DFT results

| Compound | Symmetry | Theory | Theoretical band gap [eV] |
|---|---|---|---|
| MnMgS2 | P-4m2, #115 | HSE06 | 3.97 |